Simulation summary

rev-vdW-DF2 run on W(CH₃)₂(CH) adsorbed on the W(110) surface finished: shortest bond from adsorbate W to surface W = 2.54 Å, shortest interfacial C–W bond, adsorbate C to surface W = 2.18 Å, shortest interfacial H–W bond, adsorbate H to surface W = 2.10 Å, largest W-C bond length inside the adsorbate = 2.15 Å, intramolecular C–H bond length of the adsorbed species = 1.15 Å